Computed values

With DFT-r2SCAN, we obtain for Ta substituting for Ti (8-fold site) in Ti7Nb3Si6 (space group P-62m) (14.3% Ta) a lattice constant a of 7.494 Å, a lattice constant c of 5.134 Å, a mean distance from the doped site to its 8 nearest neighbours of 2.636 Å and a change in volume per atom of 0.883 %.